formula; symmetry; case; functional; remark; result
Sc- and Ta-codoped o-HfO2 (Pca2₁), Sc at 3.12% and Ta at 3.12% of the cation sublattice; -; σ = 0, single SQS configuration, Hf30ScTaO64; DFT (r2SCAN); not checked against measurements; "Hill average of the bulk modulus, KH 219 GPa; GH 117 GPa"
free pair of neutral hydrogen and tantalum atoms; -; most stable electronic state found within the spin-unrestricted approach; scalar-relativistic ωB97M-V; unlike r2SCAN's; "N↑ − N↓ at 0.15 Å separation 4; N↑ − N↓ at 0.2 Å separation 4; N↑ − N↓ at 0.25 Å separation 4; N↑ − N↓ at 0.3 Å separation 4; N↑ − N↓ at 0.35 Å separation 4; N↑ − N↓ at 0.4 Å separation 4"
the gas-phase ion-pair formation e⁻ + CrO2Cl → CrOCl⁺ + O⁻ + e⁻; -; -; B2GP-PLYP-D3(BJ)//ωB97X-D3(BJ); "not checked against measurements; spin-contaminated; a ground state's spin is unsure"; thermodynamic energy threshold E_thr at 0 K 11.46 eV
gaseous GeCl(thf); -; name: chloro(tetrahydrofuran)germanium; ωB97M-V//ωB97X-D3(BJ); not checked against measurements; adiabatic ionisation energy 5.86 eV
F-terminated Si(100)-(2×1) (one F per dimer atom); -; "O atom (in OH; bonded to H, and to Si of the surface; accepting an H bond from O) of reacted H2O2 (split into 2 × OH (on Si)), coverage 0.85 × 10¹⁴ cm⁻²"; r2SCAN ΔSCF on r2SCAN+rVV10 geometries; other products may be lower; O 1s core-electron binding energy (CEBE) from the adsorbate-free substrate's vacuum level on a scale anchored to one measured line 539.27 eV
cubic AlLi; Fd-3m, No. 227; randomly distributed Al_Li substitutional defects, concentration 12% on the lithium sublattice, 6.2 per 100 sites overall, frozen ions, orientationally averaged; PBEsol + Kubo-Greenwood; "not checked against measurements; over 15% unsure, as the sampled cells differ; a cell changed shape, which a film might not allow"; "residual (zero-temperature) resistivity 70.7 μΩ·cm; residual resistivity per unit defect concentration 11 μΩ cm per % of sites"
B/P co-doped amorphous silica (3 B and 2 P per 14 Si, Si28B6P4O75 supercell); -; one Xe atom, guest in the most stable position of one cell, its centre 3.08 Å from the nearest atom of the empty glass, nearest guest–host pair Xe–O at 3.29 Å; r2SCAN on r2SCAN+rVV10 geometries; "not checked against measurements; the glass is a bond-switching model"; gas insertion energy E_ins (w.r.t. the free gas, negative for binding) 0.24 eV
free pair of neutral nitrogen and tungsten atoms; -; lowest electronic state obtained, classical binary collision, repulsive part of the potential only, energy in the centre-of-mass frame; scalar-relativistic MP2; not checked against measurements; transport cross section at 100 eV 2.62 Å²
the gas-phase dissociative electron attachment e⁻ + AlCl(NH2) → Al(NH2) + Cl⁻; -; -; r2SCAN-D4//ωB97X-D3(BJ); not checked against measurements; thermodynamic energy threshold E_thr at 0 K 0.06 eV
isolated neutral Re–Re atom pair; -; lowest state identified, atoms colliding head-on, vs. initial relative kinetic energy; scalar-relativistic CCSD(T); "not checked against measurements; lacks spin-orbit coupling, which matters here"; "apsis of the collision at 1 eV 1.767 angstrom; apsis of the collision at 3 eV 1.705 angstrom; apsis of the collision at 10 eV 1.585 angstrom; apsis of the collision at 30 eV 1.421 angstrom"
a free-standing (001) film of 10 cation layers cut from rutile (P42/mnm) TiO2; -; in-plane lattice relaxed, with areas as cut, bare; r2SCAN+rVV10; "the same calculation in HSE06 missed its lab check; the k-mesh can miss a band edge"; bulk-referenced ionization potential (average of the two surfaces) 5.98 eV
reaction cyclo[C(CH2CH3)(Si)CHCHCHCH]* → (EtCp)* + Si* on Si-terminated IrSi(011) (axes b < a < c); -; -; RPBE//rev-vdW-DF2; not checked against measurements; ΔE_rxn (species adsorbed separately) -0.13 eV
zinc-blende ZnS; F-43m; Sb on S's site; DFT (r2SCAN); -; "d_min(Sb–Zn), q = 0 2.48 angstrom; off-center displacement of Sb (charge state 0) 0.03 angstrom"
pristine MgO (100) facet; -; "Si atom (in H9NSi3; bonded to 4 H and N, and to O of the surface) of reacted trisilylamine (rearranged), coverage 0.71 × 10¹⁴ cm⁻²"; HSE06 ΔSCF on r2SCAN+rVV10 geometries; "not checked against measurements; other products may be lower"; shift in Si 2p3/2 binding energy from that of Si bonded to 3 H and N in SiH3(NSi2H6) vapor -2.63 eV
amorphous InGaZnO4 of low density (5.53 g/cm³); -; "O atom (bonded to 4 In; to 3 In and 1 Zn without the defect; 2.81 Å from the defect) at interstitial H (charge -1; as a hydroxyl; nearest metals Zn at 2.3 Å, In at 2.6 Å, Zn at 2.9 Å, In at 2.9 Å and Ga at 2.9 Å)"; LAK on r2SCAN geometries; "such values missed their lab check; a learned potential made the glass; metals trap two of the electrons, and in HSE06 such forms are almost never as stable as charge +1"; C_Q(¹⁷O) 2.23 MHz
one Re atom on free-standing monolayer h-BN with a six-atom hole (one ring); -; -; RPBE on r2SCAN+rVV10 geometries; the same calculation in r2SCAN+rVV10 missed its lab check; ΔE at the most stable site, relative to an adatom on the defect-free sheet -5.99 eV
amorphous indium gallium zinc oxide with an atomic ratio of In:Ga:Zn = 2:1:1; -; "Ga atom (bonded to 5 O; 3.32 Å from the defect) at interstitial H (charge -1; as H on metal; nearest metals Zn at 1.7 Å, Zn at 1.8 Å, In at 2.1 Å, In at 3.1 Å and In at 3.3 Å)"; DFT (r2SCAN); "such values missed their lab check; a learned potential made the glass; usually not the lowest form at this charge"; "gallium-71 quadrupolar coupling C_Q 10.8 MHz; quadrupole asymmetry parameter η 0.64"
orthorhombic Pt2MgCa2; Immm, No. 71; -; RPBE; not checked against measurements; "ballistic conductance per unit area across the (001) plane 0.374 ×10¹⁵ S/m²; ballistic conductance per unit area across the (100) plane 0.495 ×10¹⁵ S/m²; ballistic conductance per unit area across the (010) plane 0.541 ×10¹⁵ S/m²; ballistic conductance per unit area across the (110) plane 0.524 ×10¹⁵ S/m²; ballistic conductance per unit area across the (101) plane 0.499 ×10¹⁵ S/m²; ballistic conductance per unit area across the (011) plane 0.512 ×10¹⁵ S/m²"
gaseous ReO2Cl3⁺; -; doublet, cation of: trichlorodioxorhenium; ωB97X-D3(BJ); -; "Re–O distance (center to ligand) 1.655 angstrom; center-to-ligand d_min(Re–Cl) 2.201 angstrom; longest centre–ligand distance r_max(Re–Cl) 2.382 angstrom; smallest Cl–Re–Cl bond angle 64 degrees; ∠(Cl–Re–Cl)_max 148 degrees; min ∠Cl-Re-O 96 degrees"
amorphous In-Ga-Zn oxide (In:Ga:Zn = 3:2:1); -; O atom (bonded to 2 In and 2 Ga at 1.89 to 2.37 Å), defect-free, quenched sample 1; LAK on r2SCAN geometries; "such values missed their lab check; a learned potential made the glass"; C_Q(¹⁷O) 2.91 MHz
gas-phase protolysis CoCp(CO)2 + HI → CoI(CO)2 + CpH; -; -; ωB97M-V//ωB97X-D3(BJ); this method missed its lab check on transition metals' reaction enthalpies; "reaction enthalpy ΔHr (298 K) 3.2 kJ mol⁻¹; reaction free energy ΔG at 100 °C and 1 bar -18.6 kJ mol⁻¹; reaction free energy ΔG at 200 °C and 1 bar -24.1 kJ mol⁻¹; reaction free energy ΔG at 300 °C and 1 bar -29.5 kJ mol⁻¹; reaction free energy ΔG at 400 °C and 1 bar -34.7 kJ mol⁻¹"
Ni-terminated δ-Ni2Si(100) with C substituted for one Si atom 3.5 Å below the surface; -; indexed with b < a < c; rev-vdW-DF2; -; "signed vertical distance of C above the clean slab's top atoms -3.28 angstrom; off-site displacement of C 0.80 angstrom; closest carbon–nickel contact distance 1.83 angstrom; Bader charge on C -0.63 e; max. host atom displacement 0.43 angstrom"
one Li atom on a freestanding ML h-BN membrane with a single N-site vacancy (V_N); -; binding site reached from above, in-plane periodic sheet, 71 atoms per cell excluding the adatom; r2SCAN+rVV10; -; "ε_HOMO relative to E_vac on the atom's side -3.52 eV; lowest unoccupied level relative to vacuum on the atom side -1.28 eV"
gaseous RuCp(allyl); -; name: (allyl)(cyclopentadienyl)ruthenium; binary-encounter-Bethe (BEB) theory on Hartree-Fock orbitals with an ωB97M-V threshold; "not checked against measurements; Hartree-Fock's electronic state may differ from DFT's"; "maximum total electron ionization cross section σ_max 24.2 Å²; peak position of the electron-impact ionization cross section 74 eV"
W-doped Σ9 (114)[1-10] symmetric tilt grain boundary of fcc Rh; -; solute coverage of one atom per 1.23 nm²; DFT (r2SCAN); "not checked against measurements; the host has moments that may be an artifact; the fracture surfaces are metastable"; free-surface segregation energy, ΔE_seg^FS, relative to substitutional solute in bulk Rh, for the lowest-energy site on either fracture surface (negative = segregation favored) -0.52 eV
alpha-Al2O3; R-3c; C on O's site next to N on O's site, charge +2, spin 1/2, about C1 symmetry, nucleus: Al with 5 O at 1.84 to 1.99 Å and 1 C at 2.15 Å, 2.15 Å from the atom with the most spin; hybrid DFT (HSE06); the isotropic part lacks core polarization; "a_iso(²⁷Al) 32.0 MHz; axial part b of the aluminum-27 hyperfine interaction (A∥ = A_iso + 2b) 6.54 MHz"
wurtzite Al0.67Sc0.33N co-doped with Zn (8.33% of cation sites) and Ti (8.33% of cation sites); -; σ = 0, single SQS configuration, Al24Sc16Ti4Zn4N48; DFT-PBEsol; not checked against measurements; "lattice constant a 3.315 angstrom; c-axis lattice parameter 4.915 angstrom"
O vacancy in amorphous In–Ga–Zn–O with a cation ratio In:Ga:Zn of 2:1:3; -; realization no. 2 of the 162-atom cell, electron chemical potential at the CBM, atomic reference ½O2; HSE06 (relaxed in HSE06); "a learned potential made the glass; not checked against measurements"; "minimum formation energy among the sites for charge +2 1.82 eV; minimum formation energy among the sites for charge 0 2.53 eV"
gaseous IrO(OH)⁻; -; doublet, anion of: hydroxooxoiridium; ωB97X-D3(BJ); -; "center-to-ligand d_min(Ir–O) 1.715 angstrom; longest centre–ligand distance r_max(Ir–O) 1.920 angstrom; O–Ir–O angle 171 degrees"
first intermediate in the aqueous cleavage of the Ta-O bond of TaO(OH)2-OTaO(OH)2 (a cluster model of Ta2O5) by acetic acid; -; "3 further explicit waters, etchant at 1 mol/L, a path on which the metal first binds the new group; at this point: with the bond whole and a new group other than water on the metal"; ωB97M-V/SMD//B3LYP-D4; -; "Ta-O WBO (bond to leaving group) 0.68; IAO partial charge of the central Ta 1.99 e; IAO partial charge of the leaving oxygen atom -0.81 e"
the aqueous equilibrium [Pb(OH)(H2O)4]⁺ ⇌ [Pb(OH)2(H2O)2] + H2O + H⁺; -; -; ωB97M-V/SMD//B3LYP-D4 with no outer waters and a literature proton hydration energy; "this method missed its lab check; the method's mean absolute error on like measurements is 4.1 log units"; "negative base-10 logarithm of the acid dissociation constant at 25 °C 7.4; standard Gibbs energy of reaction (ΔrG°) at 25 °C 42.3 kJ mol⁻¹"
gaseous InCl(NMe2)2⁻; -; doublet, anion of: chlorobis(dimethylamido)indium; ωB97X-D3(BJ); -; "distance between the indium and chlorine atoms 2.487 angstrom; center-to-ligand d_min(In–N) 2.107 angstrom; longest centre–ligand distance r_max(In–N) 2.116 angstrom; min ∠Cl-In-N 102 degrees; widest Cl–In–N angle 108 degrees; N–In–N angle 102 degrees"